Calculations on the platinum lead silicide Pt₅PbSi [No. 123] with r²SCAN yield a density of states within about 0.4 eV of the Fermi level of 0.208 states/eV per atom. With HSE, we obtain for the (11-20) surface of Hf2N [P-3m1] (14.4 Å film) a density of states within about 0.2 eV of the Fermi level of 0.457 states/eV per atom. With BEEF-vdW, we obtain for Hf₈Ti₄OsRu₃ intermetallic [No. 139] a volume of 18.5 Å³ per atom. Calculations on Au8Cu7Mo [Fmmm] (close pair) with GAM yield a density of states within about 0.4 eV of the Fermi level of 0.380 states/eV per atom. Calculations on a neutral K self-interstitial (Kᵢ) in KGeF₃ [No. 11] (30 atoms per supercell) with GGA-PBEsol yield a net spin moment of the cell of 1 μB and a largest spin moment on one atom of 0.032 μB. With rVV10, we obtain for an isolated sheet of MnGeS₄ [No. 12] (1 monolayer) a formation energy of -0.42 eV per atom. Calculations on a substitutional Ti impurity at the W site (TiW) in δ-tungsten mononitride (substituted fraction x = 1/18) with GGA-PBEsol yield a density of states within about 0.4 eV of the Fermi level of 0.481 states/eV per atom. Calculations on a (110)-oriented film of ScIrGa₂ intermetallic (~8 Å thick, indexed on the ordered crystal's axes, outermost Sc replaced by Hf) with HSE yield a density of states within about 0.2 eV of the Fermi level of 0.394 states/eV per atom. With BEEF-vdW, we obtain for chalcopyrite cadmium germanium diphosphide a theoretical widest gap near the Fermi level of 0.892 eV and a theoretical gap between filled and empty levels of 0.892 eV. Experimentally, it has a band gap of 1.8 eV (chalcopyrite, 298 K). Calculations on the strontium titanium ruthenium oxide Sr₃Ti₂RuO₉ [No. 65] with GGA-PBEsol yield a density of states within about 0.4 eV of the Fermi level of 0.236 states/eV per atom, a spin polarisation near the Fermi level of -3.90 % and a largest spin moment on one atom of 0.375 μB. Calculations on the manganese rhodium selenide MnRh₅Se₈ [No. 119] with r²SCAN (remark: doubtful) yield a density of states within about 0.4 eV of the Fermi level of 0.378 states/eV per atom, a spin polarisation near the Fermi level of 17.98 % and a largest spin moment on one atom of 3.824 μB. With HSE, we obtain for Fr2Zn2Te3 [C2/m] an electron effective mass of 0.36 electron masses.